Calculated properties

Calculations on Bi on In's site in InAl7N8 (Cm) (an ordered alloy) with DD-RSH-CAM yield a shortest Bi–N bond length, q = +2 of 2.05 Å, a Δr(Bi) from the lattice site, q = +2 of 0.01 Å, a shortest Bi–N bond length, q = +1 of 2.12 Å, a Δr(Bi) from the lattice site, q = +1 of 0.04 Å, a shortest Bi–N bond length, q = 0 of 2.17 Å and a Δr(Bi) from the lattice site, q = 0 of 0.10 Å.
With HSE06, we obtain for a bismuth-for-gallium substitution in wurtzite gallium mononitride (P6₃mc) a shortest Bi–N bond length, q = +2 of 2.07 Å, a Δr(Bi) from the lattice site, q = +2 of 0.01 Å, a shortest Bi–N bond length, q = +1 of 2.16 Å, a Δr(Bi) from the lattice site, q = +1 of 0.02 Å, a shortest Bi–N bond length, q = 0 of 2.22 Å and a Δr(Bi) from the lattice site, q = 0 of 0.06 Å.
Calculations on a bismuth-for-silicon substitution in alpha-trisilicon tetranitride (6c Wyckoff site, 4 N neighbors, mean distance 1.74 Å) with r2SCAN yield a shortest Bi–N bond length, q = -4 of 2.36 Å, a Δr(Bi) from the lattice site, q = -4 of 1.95 Å, a shortest Bi–N bond length, q = -5 of 2.45 Å and a Δr(Bi) from the lattice site, q = -5 of 2.00 Å.